Simulation summary

- Al4GeO8(001) in C2/m, #12, 7.6 Å thick film: PET-MAD-S 1.6+D3(BJ) (machine-learned potential) surface formation energy 1.78 J/m^2
- GeSiO4(010) in Cmmm, #65, 9.3 Å thick film: PBE+D3 VBM depth below vacuum 7.53 eV
- MgCd2Se3(100) in I-4m2, #119, 10.7 Å thick film: r2SCAN (remark: doubtful: it includes the strain energy of another functional's geometry) surface formation energy 0.43 J/m^2
- As2S3 in P21/c, #14, free-standing 2D crystal, thickness 1 layer: LDA (remark: doubtful: it includes the strain energy of another functional's geometry) formation energy per atom -0.12 eV/atom